{"compound": "CdSrCa3O5", "space_group": "Cm", "method": "GGA-PBEsol", "energy of mixing from CdSr4O5 and CdCa4O5 in the C2/m structure [meV/atom]": 14.23}
{"compound": "CdSr2Ca2O5", "space_group": "Cm", "method": "MS0", "remark": "doubtful: it includes the strain energy of another functional's geometry", "energy of mixing from CdSr4O5 and CdCa4O5 in the C2/m structure [meV/atom]": 18.11}